| Compound | Space group | System | Method | Remark | Result |
|---|---|---|---|---|---|
| Ti2CN | I41/amd | Mn on N's site, an ordered alloy | PBEsol on r2SCAN geometries | not checked against measurements | heat of solution of manganese (references: bulk Mn, N₂) 7.36 eV |
| Ir_i in amorphous TiSi₂O₆ | - | +2 charge state, Fermi level at the middle of the gap, averaged over supercells using the most stable site in each | r²SCAN | not checked against measurements; a learned potential made the glass; the glass settled further in some cells | dissolution energy relative to bulk Ir 3.50 eV; solution energy relative to a free Ir atom -3.60 eV |
| VN (vanadium mononitride) | P-6m2, No. 187 | Ir_V, chemical potentials bounded by the elemental phases or spontaneous vacancy formation, competing compounds not considered | r²SCAN | not checked against measurements | Ir impurity formation energy in the V-rich limit, referenced to bulk Ir 5.35 eV; Ir impurity formation energy in the N-rich limit, referenced to bulk Ir 2.64 eV |
| NbSi₂ (niobium disilicide) | P6₂22, No. 180 | Mgᵢ | optB86b-vdW on r2SCAN geometries | not checked against measurements; it pushes an atom of Si off its site | dissolution energy of Mg, referenced to bulk Mg 4.33 eV |
| VSi2 | P6222 | S trapped at a vacancy of Si, S next to 5 V and 7 Si, including the vacancy's formation, S taken from S2 gas, removed Si referred to the pure element | PBEsol on rescaled r2SCAN geometries | not checked against measurements | dissolution energy neglecting zero-point vibrations -0.13 eV; solution energy including r2SCAN zero-point energy -0.10 eV |
| Ni₂Al₃ | P-3m1, No. 164 | Fᵢ, stablest site, F surrounded by 2 Al atoms, host Ni shifted off lattice sites, F reservoir: F₂ gas | PBEsol on rescaled r2SCAN geometries | not checked against measurements | dissolution energy neglecting zero-point vibrations -2.39 eV; solution energy including r2SCAN zero-point energy -2.37 eV |
| TaN | P-6m2 | Bi on N's site, rich limits set by the pure elements or spontaneous vacancies, ignoring other compounds | PBEsol on r2SCAN geometries | not checked against measurements | Bi impurity formation energy in the Ta-rich limit, referenced to bulk Bi 11.08 eV; Bi impurity formation energy in the N-rich limit, referenced to bulk Bi 13.75 eV |
| an extra Ge atom in amorphous sp²-bonded BN | - | charge 0, mean over cells' lowest sites | DD-PBE0 on r2SCAN geometries | not checked against measurements; the glass is a bond-switching model; the guest binds to a flaw of the glass in some cells; the glass settled further in some cells | solution energy relative to a free Ge atom -4.08 eV |
| Ni_i in amorphous GeO₂ | - | +1 charge state, Fermi level at the middle of the gap, averaged over supercells using the most stable site in each | HSE06 on r2SCAN geometries | not checked against measurements; a learned potential made the glass | solution energy relative to a free Ni atom -3.75 eV |
| NbC (niobium monocarbide) | Fm-3m, No. 225 | Agᵢ | optB86b-vdW on r2SCAN geometries | not checked against measurements; it pushes an atom of C off its site | dissolution energy of Ag, referenced to bulk Ag 8.70 eV |
| CuAl₂ (copper dialuminide) | I4/mcm, No. 140 | K_Cu | optB86b-vdW on r2SCAN geometries | not checked against measurements | defect formation energy of dissolved K, chemical potentials fixed by bulk K and bulk Cu 4.81 eV |
| Zr₂Al₂O₇ in the amorphous state | - | one Ar atom, at the minimum-energy site of one simulation cell, centre 1.58 Å from the closest atom of the guest-free glass, closest contact Ar···O = 2.54 Å | r2SCAN on r2SCAN+rVV10 geometries | not checked against measurements; a learned potential made the glass; bonds of the glass change | E_sol (vs. free gas, < 0 if bound) 2.44 eV |
| TiAl₃ (titanium trialuminide) | I4/mmm, No. 139 | Rh_Al, energetically preferred site among the inequivalent ones | PBEsol on r2SCAN geometries | not checked against measurements | defect formation energy of dissolved Rh, chemical potentials fixed by bulk Rh and bulk Al -0.21 eV |
| Ta_i in amorphous Al₂O₃ | - | +3 charge state, Fermi level at the middle of the gap, averaged over supercells using the most stable site in each | r²SCAN | not checked against measurements; a learned potential made the glass | dissolution energy relative to bulk Ta 1.46 eV; solution energy relative to a free Ta atom -6.46 eV |
| W₂C (tungsten semicarbide) | P-31m, No. 162 | Be_C, most favorable crystallographically distinct site, rich conditions limited only by the pure elements or spontaneous vacancies, no other intermetallics or compounds included | r²SCAN | not checked against measurements | Be impurity formation energy in the W-rich limit, referenced to bulk Be 1.53 eV; Be impurity formation energy in the C-rich limit, referenced to bulk Be 1.61 eV |
| NbN (niobium mononitride) | P-6m2, No. 187 | In_Nb, chemical potentials bounded by the elemental phases or spontaneous vacancy formation, competing compounds not considered | optB86b-vdW on r2SCAN geometries | not checked against measurements | In impurity formation energy in the Nb-rich limit, referenced to bulk In 5.11 eV; In impurity formation energy in the N-rich limit, referenced to bulk In 2.44 eV |
| TiTaN₂ | I4₁/amd, No. 141 | Oᵢ, most stable interstitial site, O with 2 Ti + 2 Ta + 4 N neighbours, relative to gas-phase O₂ | PBEsol on rescaled r2SCAN geometries | not checked against measurements; the real crystal is probably full of vacancies, unlike this ideal one | dissolution energy neglecting zero-point vibrations 1.39 eV; solution energy including r2SCAN zero-point energy 1.46 eV |
| Mo₃Si (trimolybdenum silicide) | Pm-3n, No. 223 | Bi_Mo | RPBE on r2SCAN geometries | not checked against measurements | defect formation energy of dissolved Bi, chemical potentials fixed by bulk Bi and bulk Mo 4.96 eV |
| an extra Ti atom in amorphous SiOₓ with x = 1.5 | - | charge +3, Fermi level at mid-gap, mean over cells' lowest sites | r²SCAN | not checked against measurements; the glass is a bond-switching model; the glass settled further in some cells | dissolution energy relative to bulk Ti 5.55 eV; solution energy relative to a free Ti atom 0.91 eV |
| Ti₅Si₃ (pentatitanium trisilicide) | P6₃/mcm, No. 193 | Mg_Si, chemical potentials bounded by the elemental phases or spontaneous vacancy formation, competing compounds not considered | optB86b-vdW on r2SCAN geometries | not checked against measurements | Mg impurity formation energy in the Ti-rich limit, referenced to bulk Mg 1.45 eV; Mg impurity formation energy in the Si-rich limit, referenced to bulk Mg 3.52 eV |
| Ni₃Si (trinickel silicide) | Pm-3m, No. 221 | Arᵢ, minimum-energy configuration, Ar dissolved from the elemental gas | RPBE on rescaled r2SCAN geometries | not checked against measurements; the lowest interstitial has a host atom off its site, which may take a high barrier to reach; in the undisturbed crystal it would dissolve less, bind to vacancies more strongly and perhaps move faster; the small cell strains the interstitial, raising its energy | dissolution energy neglecting zero-point vibrations 11.15 eV; solution energy including r2SCAN zero-point energy 11.19 eV |
| NiSi2 | Fm-3m | Os on Ni's site, rich limits set by the pure elements or spontaneous vacancies, ignoring other compounds | PBEsol on r2SCAN geometries | not checked against measurements | Os impurity formation energy in the Ni-rich limit, referenced to bulk Os 0.02 eV; Os impurity formation energy in the Si-rich limit, referenced to bulk Os -1.34 eV |
| NbAl₃ (niobium trialuminide) | I4/mmm, No. 139 | K_Nb | PBEsol on r2SCAN geometries | not checked against measurements | defect formation energy of dissolved K, chemical potentials fixed by bulk K and bulk Nb 5.15 eV |
| one excess Ti atom in hydrogenated a-SiCN at 21 at.% H | - | +3 charge state, Fermi level at the middle of the gap, averaged over supercells using the most stable site in each | r²SCAN | not checked against measurements; the glass is a bond-switching model; the guest binds to a flaw of the glass in some cells; the glass settled further in some cells | dissolution energy relative to bulk Ti 1.50 eV; solution energy relative to a free Ti atom -3.15 eV |